rhombohedral LaBi2FeO6 (R3) (P = 10 GPa) was studied in DFT-PBEsol (remark: doubtful), where its me* equals 3.62 m_0. Within DFT-PBEsol, orthorhombic BaPbZr2O6 (Pmm2) ((100)-plane biaxial strain: +1.5%) is found to have a me* of 0.67 m_0. tetragonal Ba2ScTaO6 (P4/mmm) was studied in revPBE, where its me* equals 0.45 m_0. Within PBE+D3(BJ), W2Mo2S7Se (P3m1) (-1.5% biaxial strain in the (0001) plane) is found to have a me* of 0.51 m_0. hexagonal InScO3 (P63/mmc) ((0001)-plane biaxial strain: +0.75%) was studied in rev-vdW-DF2, where its me* equals 0.30 m_0. Within WC, tetragonal KSbF6 (P42/mcm) (P = 2.5 GPa) is found to have a me* of 1.05 m_0. Within r2SCAN+D3(BJ), tetragonal GaAl2SbAs2 (I-4m2) (P = 2 GPa) is found to have a me* of 0.36 m_0. Within DFT-PBEsol, monoclinic Sc2Al3B3N8 (Pm) is found to have a me* of 1.16 m_0. Within DFT-PBEsol, WMoO6 (P21) (+3% uniaxial strain along [100]) is found to have a me* of 0.38 m_0. Cs2Pb2Cl3Br3 (P-4m2) (at 1 GPa) was studied in DFT-PBEsol, where its me* equals 0.21 m_0. CsInCl2 (Cmcm) was studied in DFT-PBE, where its me* equals 0.88 m_0. Within GFN1-xTB (tight binding), tetragonal ordered Ge0.5Si2.5N4 (I-4) ((110)-plane biaxial strain: -1%) is found to have a me* of 0.97 m_0. Within PBE+D3, cubic ordered Sn0.75Si0.25C (P-43m) ((001)-plane biaxial strain: +0.8%) is found to have a me* of 0.47 m_0. Within DFT-PBEsol, rhombohedral Lu4Ti3O12 (R-3) (P = 16 GPa) is found to have a me* of 1.28 m_0. TaSbO5 (I4mm) was studied in DFT-PBE, where its me* equals 0.98 m_0. monoclinic LaLuSi2O7 (C2) was studied in vdW-DF-cx, where its me* equals 0.53 m_0. Ba2BiTaO6 (R-3) (-1.6% biaxial strain in the (0001) plane) was studied in DFT-PBEsol, where its me* equals 0.48 m_0. Within revTPSS, monoclinic ordered CaBr1.5Cl0.5 (Pm) is found to have a me* of 0.76 m_0. tetragonal ordered Ge0.5Si0.5O2 (I-4) (-3% uniaxial deformation along [100], cell otherwise fixed) was studied in DFT-PBE, where its me* equals 0.55 m_0. trigonal ordered CuGa0.5In0.5O2 (P-3m1) was studied in PBE+U, where its me* equals 0.40 m_0. Pb2SbTaO6 (Pmm2) (at 1.5 GPa) was studied in DFT-PBE, where its me* equals 0.53 m_0. Within PBEsol+D3, monoclinic ordered Ga0.75Al0.25N (Pm) (P = 20 GPa) is found to have a me* of 0.25 m_0. Within DFT (LDA), Zr2GeSiO8 (P-4m2) (+3% biaxial strain in the (100) plane) is found to have a me* of 0.78 m_0. m-ZrO2 (+3% biaxial strain in (001), no Poisson relaxation) was studied in BLYP (remark: doubtful), where its me* equals 1.67 m_0.